Computed values

Task: estimate the HSE result for CeCdCl6 in C2/m.
Answer: calculated smallest direct band-gap energy E_g,dir 2.87 eV and calculated band-gap energy (incl. SOC) 2.76 eV

Q: What does r²SCAN give for VNiP in #189 (remark: metallic, and in good metals electrons carry most of the heat)?
A: The bulk modulus divided by modulus of rigidity is 1.68, the longitudinal wave speed c_L is 6.96 km/s, the S-wave velocity V_S is 4.01 km/s, the mean sound speed is 4.45 km/s, the Debye temperature is 583 K and the κ_L,min is 1.6 W/(m·K).

Task: estimate the r2SCAN+rVV10 result for Li₂TlScCl₆ in #148.
Answer: V_zz at the Sc nucleus 0.35 ×10²¹ V/m², EFG asymmetry parameter η at the Sc site 0.00, absolute value of the nuclear quadrupole coupling constant of scandium 1.84 MHz, highest-frequency Sc NQR line 0.394 MHz, V_zz at the Cl nucleus 4.17 ×10²¹ V/m² and EFG asymmetry parameter η at the Cl site 0.25

Q: What does r²SCAN give for YHg2 in P6/mmm?
A: The elastic stiffness constant C11 is 149 GPa, the elastic stiffness constant C12 is 65.2 GPa, the elastic stiffness constant C13 is 43.6 GPa, the elastic stiffness constant C33 is 89.5 GPa and the elastic stiffness constant C44 is 28.1 GPa.

Q: What does r²SCAN give for ordered LaIn₀.₇₅Ga₀.₂₅ in #123?
A: The abs. cross section per particle volume (small sphere in water, 400–700 nm) is 18 μm²/μm³ and the abs. cross section per particle volume (small sphere in water, 700–1350 nm) is 4.0 μm²/μm³.

Q: What does r²SCAN give for ordered PdIn₀.₂Al₀.₈ in #123?
A: The abs. cross section per particle volume (small sphere in water, 400–700 nm) is 32 μm²/μm³ and the abs. cross section per particle volume (small sphere in water, 700–1350 nm) is 1.7 μm²/μm³.

Task: estimate the r²SCAN result for Bi3O4Cl in C2/c.
Answer: b-axis hole mass m_h,b 3.0 m_e, m_h* (∥ c) 3.6 m_e and effective mass of holes normal to the (100) plane 45 m_e

Task: estimate the r²SCAN result for Cu₂HfIn in #194.
Answer: abs. cross section per particle volume (small sphere in water, 400–700 nm) 13 μm²/μm³ and abs. cross section per particle volume (small sphere in water, 700–1350 nm) 4.7 μm²/μm³

Task: estimate the r²SCAN result for Ag2Zn5Al in Pbam.
Answer: V_zz at the Al nucleus -0.62 ×10²¹ V/m², EFG asymmetry parameter η at the Al site 0.67, absolute value of the nuclear quadrupole coupling constant of aluminum 2.20 MHz and highest-frequency Al NQR line 0.616 MHz

Task: estimate the r²SCAN result for ZrPtCuIn in #216.
Answer: Zr 4d contribution to N(E_F) in states per eV per Zr atom 0.70, Pt 5d contribution to N(E_F) in states per eV per Pt atom 0.17, Cu 3d contribution to N(E_F) in states per eV per Cu atom 0.14, In 5s contribution to N(E_F) in states per eV per In atom 0.011 and In 5p contribution to N(E_F) in states per eV per In atom 0.23

Task: estimate the r2SCAN+U result for MnTa₂(P₂O₇)₃ in #14.
Answer: b-axis electron effective mass 3.4 m_e, conduction-band effective mass at 17° from the normal to the (001) plane 8.5 m_e and effective mass m_n* for electrons 17° away from the a axis 31 m_e

Task: estimate the r2SCAN+rVV10 result for Rb₂IrCl₄F₂ in #12.
Answer: effective mass m_n* for electrons 2° away from the a axis 4.0 m_e and b-axis electron effective mass 6.6 m_e

Task: estimate the r²SCAN result for FeAsSe in #31.
Answer: net magnetic moment μ 0.00 Bohr magnetons per atom

Task: estimate the r²SCAN result for Sr₂Pt₄Al₃Sn in #115.
Answer: CIELAB lightness L* 85, colour parameter a* -3, colour coordinate b* 5 and CIE 1976 a,b chroma 6

Task: estimate the r2SCAN+rVV10 result for Sr₃GeP₄ in #62.
Answer: splitting of the top two valence bands 0.00 eV

Q: What does r2SCAN+rVV10 give for La3YSb3 in C2?
A: The La 5d contribution to N(E_F) in states per eV per La atom is 1.56, the La 4f contribution to N(E_F) in states per eV per La atom is 0.16, the Y 4d contribution to N(E_F) in states per eV per Y atom is 1.46, the Sb 5s contribution to N(E_F) in states per eV per Sb atom is 0.010 and the Sb 5p contribution to N(E_F) in states per eV per Sb atom is 0.17.